gaseous La(SiH3)3⁻, doublet, anion of: tris(silyl)lanthanum
functional: ωB97X-D3(BJ)
zero-point energy: 1.825 eV

gaseous Mo(O2CH), name: (formato)molybdenum
functional: ωB97X-D3(BJ)
zero-point energy: 0.627 eV
lowest harmonic wavenumber: 136 cm-1
highest harmonic wavenumber: 3046 cm-1

gaseous MoMeCl3⁺, doublet, cation of: trichloro(methyl)molybdenum
functional: ωB97X-D3(BJ)
zero-point energy: 1.076 eV
lowest harmonic wavenumber: 53 cm-1
highest harmonic wavenumber: 3157 cm-1

gaseous Zn(NEtMe)⁺, triplet, cation of: (ethylmethylamido)zinc
functional: ωB97X-D3(BJ)
remark: the ion is at best metastable
zero-point energy: 2.953 eV

gaseous BeI⁻, singlet, anion of: beryllium monoiodide
functional: ωB97X-D3(BJ)
zero-point energy: 0.020 eV
harmonic wavenumber: 323 cm-1

gaseous AlMeI2⁻, doublet, anion of: diiodo(methyl)aluminium
functional: ωB97X-D3(BJ)
zero-point energy: 1.011 eV
lowest harmonic wavenumber: 60 cm-1
highest harmonic wavenumber: 3115 cm-1

gaseous MoCp(OH)2⁺, singlet, cation of: (cyclopentadienyl)dihydroxomolybdenum
functional: ωB97X-D3(BJ)
remark: a ground state's spin is unsure
zero-point energy: 3.088 eV

gaseous NiCl2(PH3)⁻, doublet, anion of: dichloro(phosphine)nickel
functional: ωB97X-D3(BJ)
zero-point energy: 0.781 eV
lowest harmonic wavenumber: 33 cm-1
highest harmonic wavenumber: 2448 cm-1

gaseous Zn(OSiMe3)⁺, singlet, rearranged, cation of: (trimethylsiloxo)zinc
functional: ωB97X-D3(BJ)
zero-point energy: 3.110 eV

gaseous LaBr⁺, doublet, cation of: lanthanum monobromide
functional: ωB97X-D3(BJ)
zero-point energy: 0.018 eV
harmonic wavenumber: 286 cm-1

gaseous La(SH)2, name: bis(sulfanyl)lanthanum
functional: ωB97X-D3(BJ)
zero-point energy: 0.455 eV
lowest harmonic wavenumber: 52 cm-1
highest harmonic wavenumber: 2740 cm-1

gaseous VO(OiPr)2⁺, singlet, cation of: diisopropoxooxovanadium
functional: ωB97X-D3(BJ)
zero-point energy: 5.501 eV